We ran PBEsol on TiPtZn (P4mm) and found that its elastic constant C33 is 216.4 GPa, its elastic constant C44 is 104.5 GPa, its Drude plasma energy (mean over directions) is 4.433 eV, its Drude plasma energy (in the basal plane) is 4.766 eV, its Drude plasma energy (along c) is 3.675 eV and its resistivity times mean free path, ρλ (mean over directions) is 9.917 10⁻¹⁶ Ω m².
We ran PBEsol on tetragonal Ba₂RuRhGe₂ (P4̄m2) and found that its elastic constant C33 is 15.44 GPa, its elastic constant C44 is 12.05 GPa, its Poisson's ratio (Hill average) is 0.206, its longitudinal speed of sound in a polycrystal is 2.948 km/s, its transverse speed of sound in a polycrystal is 1.794 km/s and its elastic Debye temperature is 200.4 K.
We ran PBEsol on Ca3Pt4Zn (I4/mmm) and found that its elastic constant C33 is 144.3 GPa, its elastic constant C44 is 47.69 GPa, its Poisson's ratio (Hill average) is 0.371, its longitudinal speed of sound in a polycrystal is 3.555 km/s, its transverse speed of sound in a polycrystal is 1.608 km/s and its elastic Debye temperature is 205.4 K.
We ran PBEsol on trigonal LaPbSbO₆ (P312) and found that its elastic constant C33 is 138.8 GPa, its elastic constant C44 is 55.81 GPa, its Poisson's ratio (Hill average) is 0.330, its longitudinal speed of sound in a polycrystal is 5.199 km/s, its transverse speed of sound in a polycrystal is 2.622 km/s and its elastic Debye temperature is 356.3 K.
When CaLa2Te3 (P-3m1) is calculated with PBEsol, the elastic constant C33 is 70.50 GPa, the elastic constant C44 is 43.94 GPa, the Poisson's ratio (Hill average) is 0.294, the longitudinal speed of sound in a polycrystal is 3.758 km/s, the transverse speed of sound in a polycrystal is 2.030 km/s and the elastic Debye temperature is 212.2 K.
We ran PBEsol on hexagonal SrPdP (P6₃/mmc) and found that its elastic constant C33 is 106.0 GPa, its elastic constant C44 is 33.32 GPa, its Drude plasma energy (mean over directions) is 4.792 eV, its Drude plasma energy (in the basal plane) is 5.814 eV, its resistivity times mean free path, ρλ (mean over directions) is 15.72 10⁻¹⁶ Ω m² and its resistivity times mean free path, ρλ (in the basal plane) is 11.12 10⁻¹⁶ Ω m².
When tetragonal SrFeRhP₂ (I4̄m2) is calculated with PBEsol, the elastic constant C33 is 101.6 GPa, the elastic constant C44 is 39.10 GPa, the Poisson's ratio (Hill average) is 0.260, the longitudinal speed of sound in a polycrystal is 5.339 km/s, the transverse speed of sound in a polycrystal is 3.041 km/s and the elastic Debye temperature is 391.5 K.
When hexagonal YMoC₂ (P6₃/mmc) is calculated with HSE06, the elastic constant C33 is 433.2 GPa, the elastic constant C44 is 117.0 GPa, the Poisson's ratio (Hill average) is 0.269, the longitudinal speed of sound in a polycrystal is 7.631 km/s, the transverse speed of sound in a polycrystal is 4.292 km/s and the elastic Debye temperature is 616.3 K.
We ran PBEsol on tetragonal W₃Mo₃Pt₂ (P4̄m2) and found that its elastic constant C33 is 403.2 GPa, its elastic constant C44 is 190.4 GPa, its Poisson's ratio (Hill average) is 0.313, its longitudinal speed of sound in a polycrystal is 5.347 km/s, its transverse speed of sound in a polycrystal is 2.791 km/s and its elastic Debye temperature is 374.9 K.
When tetragonal Ba₂PdH₄ (I4/mmm) is calculated with PBEsol, the elastic constant C33 is 52.65 GPa, the elastic constant C44 is 5.91 GPa, the Poisson's ratio (Hill average) is 0.337, the longitudinal speed of sound in a polycrystal is 3.081 km/s, the transverse speed of sound in a polycrystal is 1.528 km/s and the elastic Debye temperature is 198.8 K.
When tetragonal RhNi₂Zn₃ (P4/mmm) is calculated with PBEsol, the elastic constant C33 is 246.2 GPa, the elastic constant C44 is 117.3 GPa and the Poisson's ratio (Hill average) is 0.338.
We ran HSE06 on trigonal KInRuH₆ (P312) and found that its elastic constant C33 is 48.86 GPa, its elastic constant C44 is 7.26 GPa and its Poisson's ratio (Hill average) is 0.321.
We ran PBEsol on tetragonal Al₂Se₂Te (I4₁md) and found that its elastic constant C33 is 40.13 GPa, its elastic constant C44 is 18.35 GPa, its Poisson's ratio (Hill average) is 0.216, its longitudinal speed of sound in a polycrystal is 3.382 km/s, its transverse speed of sound in a polycrystal is 2.035 km/s and its elastic Debye temperature is 220.8 K.
We ran PBEsol on RuPdNi2Ge2 (P4mm) and found that its elastic constant C33 is 321.4 GPa, its elastic constant C44 is 63.77 GPa, its Drude plasma energy (mean over directions) is 2.563 eV, its Drude plasma energy (in the basal plane) is 2.506 eV, its Drude plasma energy (along c) is 2.675 eV and its resistivity times mean free path, ρλ (mean over directions) is 19.64 10⁻¹⁶ Ω m².
When ScFBrI (R3m) is calculated with vdW-DF-C09, the elastic constant C33 is 47.73 GPa, the elastic constant C44 is 11.37 GPa and the Poisson's ratio (Hill average) is 0.306.
We ran PBEsol on trigonal CsYS₂O₈ (P3̄m1) and found that its elastic constant C33 is 24.39 GPa, its elastic constant C44 is 2.97 GPa, its Poisson's ratio (Hill average) is 0.380, its longitudinal speed of sound in a polycrystal is 3.326 km/s, its transverse speed of sound in a polycrystal is 1.463 km/s and its elastic Debye temperature is 186.4 K.
When Zr6N2O (P-31m) is calculated with PBEsol, the elastic constant C33 is 312.2 GPa, the elastic constant C44 is 45.32 GPa, the Poisson's ratio (Hill average) is 0.316, the longitudinal speed of sound in a polycrystal is 6.101 km/s, the transverse speed of sound in a polycrystal is 3.163 km/s and the elastic Debye temperature is 419.3 K.
When tetragonal Ni₆Zn₂N (P4/mmm) is calculated with PBEsol, the elastic constant C33 is 249.5 GPa, the elastic constant C44 is 97.53 GPa, the Poisson's ratio (Hill average) is 0.325, the longitudinal speed of sound in a polycrystal is 6.010 km/s, the transverse speed of sound in a polycrystal is 3.061 km/s and the elastic Debye temperature is 466.1 K.
When TiCu4Al3 (P4/mmm) is calculated with HSE06, the elastic constant C33 is 159.5 GPa, the elastic constant C44 is 80.02 GPa, the Poisson's ratio (Hill average) is 0.297, the longitudinal speed of sound in a polycrystal is 5.871 km/s, the transverse speed of sound in a polycrystal is 3.153 km/s and the elastic Debye temperature is 440.6 K.
When trigonal BaLaZn₂Sn₂ (P3̄m1) is calculated with HSE06, the elastic constant C33 is 63.25 GPa, the elastic constant C44 is 31.72 GPa, the Poisson's ratio (Hill average) is 0.216, the longitudinal speed of sound in a polycrystal is 3.896 km/s, the transverse speed of sound in a polycrystal is 2.345 km/s and the elastic Debye temperature is 251.0 K.
We ran r2SCAN on Hf4ZrN4 (I4/m) and found that its elastic constant C33 is 411.2 GPa, its elastic constant C44 is 117.0 GPa, its Poisson's ratio (Hill average) is 0.275, its longitudinal speed of sound in a polycrystal is 5.765 km/s, its transverse speed of sound in a polycrystal is 3.214 km/s and its elastic Debye temperature is 453.3 K.
When ZrNi2Hg3 (P6/mmm) is calculated with PBEsol, the elastic constant C33 is 196.0 GPa, the elastic constant C44 is 50.53 GPa, the Poisson's ratio (Hill average) is 0.377, the longitudinal speed of sound in a polycrystal is 3.762 km/s, the transverse speed of sound in a polycrystal is 1.670 km/s and the elastic Debye temperature is 214.2 K.
When trigonal CaBe₂P₂ (P3̄m1) is calculated with r2SCAN, the elastic constant C33 is 183.0 GPa, the elastic constant C44 is 56.64 GPa, the Poisson's ratio (Hill average) is 0.195, the longitudinal speed of sound in a polycrystal is 8.345 km/s, the transverse speed of sound in a polycrystal is 5.135 km/s and the elastic Debye temperature is 668.6 K.
When tetragonal IrPtNiAl₃ (P4mm) is calculated with PBEsol, the elastic constant C33 is 234.7 GPa, the elastic constant C44 is 115.5 GPa, the Poisson's ratio (Hill average) is 0.336, the longitudinal speed of sound in a polycrystal is 5.267 km/s, the transverse speed of sound in a polycrystal is 2.616 km/s and the elastic Debye temperature is 370.1 K.